DFT results

We ran DFT (PBEsol) on a 2D form of Se6 Sn2 Ti1 (uniaxial strain of -3% parallel to the shortest primitive vector) and found that its work function φ is 5.73 eV.

We ran PET-MAD-S 1.6 (machine-learned potential) on cubic F6 K1 Na1 Ti1 [F-43m] and found that its mean atomic volume is 15.4 Å³ per atom.

We ran DFT-LDA on trigonal Au1 Cu5 I6 [P3m1] and found that its calculated smallest direct gap is 0.710 eV.

We ran DFT (PBE) on monoclinic Bi4 Br1 N1 O4 [C2/m] (-1.5% uniaxial deformation along [010]) and found that its elastic strain energy is 1.558 meV/atom and its uniaxial stress (+ tensile, − compressive) is -1.700 GPa.

We ran HSE06+D3(BJ) on trigonal ordered Cs0.5K0.5Br [P-3m1] (+1.5% equibiaxial strain in (0001), other strain components zero) and found that its calculated smallest direct gap is 5.499 eV.

We ran MACE-MPA-0 (machine-learned potential) on orthorhombic Hf1 N1 Ti1 [Cmmm] and found that its mean atomic volume is 14.0 Å³ per atom.

When GaAlP2 [Pm] (Pm order with 44% unlike pairs) is calculated with DFT (PBEsol), the lattice parameter along the a axis is 6.677 Å, the b is 3.860 Å, the cell length c is 9.445 Å, the D_calc is 3.247 g/cm^3, the nearest-neighbor distance averaged over all atoms is 2.360 Å and the cell angle beta (conventional cell) is 90.04 deg.

When Sc3AlN4 [P21/m] (-1.2% biaxial strain in the (001) plane) is calculated with r2SCAN meta-GGA, the elastic strain energy is 5.533 meV/atom and the avg. in-plane stress (+ = tension) is -6.684 GPa.

When ZrWAlC [P-3m1] (P3m1 order with 0% unlike pairs) is calculated with SevenNet-l3i5 (machine-learned potential), the total-energy difference E − E(ordered P-6m2) is 52.30 meV/atom.

We ran vdW-DF-cx on orthorhombic B2 Ga2 N3 P1 [Pmm2] (8 GPa) and found that its electronic DOS in a window of about ±0.2 eV centered on the Fermi energy is 0.187 states/eV per atom.

We ran MACE-MPA-0 (machine-learned potential) on Pb2HfSnO6 [Pmm2] and found that its lowest zone-center optical phonon frequency (negative if imaginary) is -62.05 cm⁻¹.

We ran DFT (PBEsol) on orthorhombic MnTe (manganese telluride) [Cmcm] ((001) plane strained biaxially by +1.5%) and found that its lattice parameter along the a axis is 3.989 Å, its b is 7.458 Å, its cell length c is 5.808 Å, its D_calc is 7.016 g/cm^3, its nearest-neighbor distance averaged over all atoms is 2.770 Å and its minimum distance from Te to its nearest neighbors is 2.770 Å. Experiment gives unstrained MnTe (hexagonal, P63/mmc) a density of 6 g/cm³ (298 K).

We ran HSE06@PBE on LuTaO4 [P-4m2] (at 12 GPa) and found that its calculated smallest direct gap is 5.021 eV.

We ran DFT (PBEsol) on monoclinic As2 Ge2 P2 Pb1 Sn1 [Cm] and found that its mean atomic volume is 21.3 Å³ per atom.

We ran DFT (PBEsol) on orthorhombic N3 Nb1 Ta2 [Imm2] (+2.4% uniaxial deformation along [001]) and found that its mean atomic volume is 10.8 Å³ per atom.

When GaAl2N3 [P3m1] is calculated with r2SCAN meta-GGA, the ε(0) is 8.5.

We ran PET-OMat-S (machine-learned potential) on trigonal Al2 C1 Ge1 Mg1 [P3m1] and found that its mean atomic volume is 15.7 Å³ per atom.

We ran DFT (PBE) on hexagonal Al1 Au2 O4 Pb1 [P-6m2] ((0001) plane strained biaxially by +3%) and found that its mean atomic volume is 14.8 Å³ per atom.

When cubic Bi2 Sn3 [Pn-3m] (+3% uniaxial deformation along [111]) is calculated with DFT (PBE), the elastic strain energy is 0.378 meV/atom and the uniaxial stress (+ tensile, − compressive) is 0.085 GPa.

When trigonal Al2 In1 O6 Y1 [P-3m1] is calculated with DFT (PBEsol), the ε(0) is 12.3.

When orthorhombic CrSBr (chromium sulfide bromide) [Pmmn] (-1.6% uniaxial deformation along [001]) is calculated with rev-vdW-DF2, the maximum first-shell S–neighbour separation r_max is 2.395 Å and the average Poisson strain is 0.164 %.

When HgBa2MnO4 [P4/mmm] is calculated with SevenNet-l3i5 (machine-learned potential), the polycrystalline shear modulus in the Voigt-Reuss-Hill approximation is 21.60 GPa, the VRH-averaged elastic modulus E is 52.51 GPa, the C11 is 100.6 GPa, the C12 is 42.89 GPa, the C13 is 9.71 GPa and the C33 is 25.74 GPa.

We ran DFT (PBEsol) on monoclinic Cr1 Mo1 S2 Si2 [P2/m] (remark: not the ground state) and found that its mean atomic volume is 16.2 Å³ per atom.

When ZrReS3Te [P3m1] (+2.4% biaxial strain in the (0001) plane) is calculated with PBE+D3(BJ), the electronic DOS in a window of about ±0.2 eV centered on the Fermi energy is 0.718 states/eV per atom, the elastic strain energy is 9.049 meV/atom and the avg. in-plane stress (+ = tension) is 3.402 GPa.